DFT results

| formula | space group | functional | average Bader volume per Na atom [Å³] | average Bader volume per Hg atom [Å³] | average Bader volume per F atom [Å³] |
|---|---|---|---|---|---|
| F8Hg2Na | C2/m, No. 12 | r²SCAN+rVV10 | 7.8 | 15.9 | 14.7 |